Calculated properties

amorphous SiO2 with 4.1 OH/nm², reaction [C4H9O3P]H* + MoF6 → [C4H9O3P]MoF5* + HF at a full inhibitor layer of butylphosphonic acid (bound by BuPO3H2 + OH* → PC4H10O3* + H2O; 3.4 per nm²), 1.45 nm² periodic slab, gas held at 10 Pa
functional: transition-state theory on optB88-vdW//r2SCAN+rVV10
remark: not checked against measurements; from a constrained structure, not a true saddle; one patch of a glass that a learned potential made; the products lie above the transition state; the slab has a lower form; the top may be a constrained point on the way into the layer; with estimated vibrations
Arrhenius E_a of the reaction from the adsorbed state at 400 °C: 0.94 eV
log10(k/s⁻¹) from the adsorbed state at 400 °C: 6.2
decadic logarithm of the reaction probability per incident molecule at 400 °C: -4.5

amorphous Si3N4 with 4.3 NH2 and 4.3 NH per nm², reaction Ru(chd)(CO)3 → Ru(chd)(CO)2* + CO (Ru(chd)(CO)3 = tricarbonyl(1,3-cyclohexadiene)ruthenium) at a full inhibitor layer of acetic acid (bound by AcOH + NH2* → C2H3O2* + NH3; 4.3 per nm²), less one molecule per cell,, 1.16 nm² cell, gas at 10 Pa
functional: transition-state theory on rev-vdW-DF2//r2SCAN+rVV10
remark: not checked against measurements; an unconfirmed saddle; its edge-sharing tetrahedra may be unusually reactive; one patch of a glass that a learned potential made; the slab has a lower form; with estimated vibrations
Arrhenius E_a of the reaction from the adsorbed state at 250 °C: 1.68 eV
log10(k/s⁻¹) from the adsorbed state at 250 °C: -2.4
log10 of the reverse rate constant in s⁻¹ at 250 °C: 8.3
decadic logarithm of the reaction probability per incident molecule at 250 °C: -15.4